DFT results

| Compound | Space group | Theory | Remark | Highest zone-center phonon frequency [cm⁻¹] |
|---|---|---|---|---|
| Hf2NbAu | P4/mmm | HSE06 | without LO-TO splitting | 201 |
| MnCu2Ga | P4/mmm, No. 123 | r2SCAN | not the ground state; without LO-TO splitting | 247 |
| SrMgZnSi2 | I-4m2, No. 119 | SevenNet-l3i5 (machine-learned potential) | without LO-TO splitting | 336 |
| Au5Cu | P4/mmm, No. 123 | r2SCAN | without LO-TO splitting | 190 |